Simulation summary

Si3N4, struck Si lattice atom, β-Si3N4 structure, PKA coordinated by 4 N, 182-atom supercell, 0 K, recoil direction [0.23 0.03 -0.26 1], 60° from the direction to a bonded neighbor, impact parameter 1.2 Å with the N atom 3.4 Å ahead, single trajectory at a PKA energy of 35.7 eV
functional: r²SCAN
remark: not checked against measurements
trajectory's peak potential energy above that of the defect-free crystal: 28.71 eV

SiC (P63mc), recoiling Si atom, 4H polytype, on one of the polytype's inequivalent sites, bonded to 4 C, 192-atom cell at 0 K, kicked about 3° off the line of one of its bonds, away from that neighbour, 69° from pointing at a bonded neighbour, 69° from the c axis, on a line that passes 1.6 Å from the C atom 3.2 Å ahead, one trajectory after a recoil of 24.8 eV
functional: HSE06 on r2SCAN geometries
remark: not checked against measurements
trajectory's peak potential energy above that of the defect-free crystal: 21.96 eV

SiO2, struck O lattice atom, low-quartz structure, supercell of 180 atoms at 0 K, struck atom bound to 2 Si and launched with 22.6 eV along [-0.02 0.02 0.01 -1], 43° from the vector to a bonded atom, Si at forward distance 1.2 Å and lateral offset 1.1 Å, one simulation
functional: HSE06 on r2SCAN geometries
remark: not checked against measurements
trajectory's peak potential energy above that of the defect-free crystal: 18.81 eV

Si (Fd-3m), recoiling Si atom, bonded to 4 Si, 144-atom cell at 0 K, kicked along [0.84 -0.49 -1], 15° from pointing at a bonded neighbour, on a line that passes 0.6 Å from the Si atom 2.3 Å ahead, one trajectory after a recoil of 14.3 eV
functional: PBEsol on r2SCAN geometries
remark: not checked against measurements
trajectory's peak potential energy above that of the defect-free crystal: 10.18 eV

Al2O3, struck O lattice atom, corundum structure, PKA coordinated by 4 Al, 190-atom supercell at 0 K, recoil direction [-0.57 1 -0.43 -0.25], 48° from the direction to a bonded neighbor, impact parameter 1.1 Å with the O atom 4.5 Å ahead, single trajectory, PKA energy 32.6 eV
functional: PBEsol on r2SCAN geometries
remark: not checked against measurements
trajectory's peak potential energy above that of the defect-free crystal: 22.94 eV

AlN (P6_3mc), struck N lattice atom, B4 (wurtzite) structure, knock-on atom with 4 bonds to Al, 192-atom box at 0 K, knock-on direction [0.11 0.08 -0.19 -1], 10° from aiming at a first neighbour, Al atom at forward distance 1.9 Å and lateral offset 0.3 Å, one simulation with 51.4 eV initial kinetic energy
functional: r2SCAN molecular dynamics
potential energy relative to the perfect crystal at 294.3 fs: 20.47 eV

Ge (Fd-3m), struck Ge lattice atom, E_PKA = 14.3 eV, one run, T = 0 K, 144 atoms, CN = 4 (Ge), initial velocity along [-1 -0.32 -0.49], 54° off the PKA→bonded neighbor vector, impact parameter b = 0.6 Å to Ge 4.7 Å ahead
functional: PBEsol on r2SCAN geometries
remark: not checked against measurements
trajectory's peak potential energy above that of the defect-free crystal: 10.02 eV

Si2N2O, struck O lattice atom, sinoite structure, c < b < a, PKA bonded to 2 Si, 200-atom supercell, 0 K, recoil away from a neighbor about 3° off their bond axis, 29° from the direction to a bonded neighbor, 99° from the c axis, impact parameter 0.5 Å with the N atom 2.7 Å ahead, single trajectory, PKA energy 20.6 eV
functional: HSE06 on r2SCAN geometries
remark: not checked against measurements
trajectory's peak potential energy above that of the defect-free crystal: 17.15 eV

MgO (Fm-3m), struck Mg lattice atom, single 56.3 eV recoil event, 6 O nearest neighbours, 184-atom supercell at 0 K, initial velocity ~3° from [211] and 37° from the vector to one of those neighbours, aimed to miss the O atom 3.5 Å ahead by 1.1 Å
functional: HSE06 on r2SCAN geometries
remark: not checked against measurements
trajectory's peak potential energy above that of the defect-free crystal: 40.03 eV